DFT results

r²SCAN gives Mg3Ga4 (Immm) a position of the reflectivity dip of 660 nm and a dip reflectivity R_dip of 79 %.